Simulation summary

Within DFT (LDA), H2InFeSe4 [Pm, No. 6] is found to have a volume of 18.8 A^3/atom.
Within SevenNet-l3i5 (machine-learned potential), MnFe2Ni9 [P-3m1, No. 164] (+3% (0001) biaxial strain) is found to have a volume of 11.5 A^3/atom.